First-principles data

Task: estimate the r2SCAN result for orthorhombic Li4Mn3Ge2P6 (C222).
Answer: formation energy -0.36 eV per atom

Q: What does rev-vdW-DF2 give for monoclinic H3Cl3O2 (Cm)?
A: The formation energy is -0.57 eV per atom.

Q: What does r2SCAN+rVV10 give for monoclinic Rb2Pb3O7 (P2/m)?
A: The formation energy is -1.21 eV per atom.

Q: What does r2SCAN give for orthorhombic YNiGaGe2 (Cmmm)?
A: The formation energy is -0.60 eV per atom.

Q: What does r2SCAN give for monoclinic NaAlSi2N4 (P21)?
A: The formation energy is -1.18 eV per atom.

Task: estimate the r2SCAN result for tetragonal KCuC2 (P42/mmc).
Answer: formation energy 0.23 eV per atom

Q: What does r2SCAN give for monoclinic As2TeSe2 (Cm)?
A: The formation energy is -0.06 eV per atom.

Task: estimate the r2SCAN result for YTi2Ga4 (I4/mmm).
Answer: formation energy -0.61 eV per atom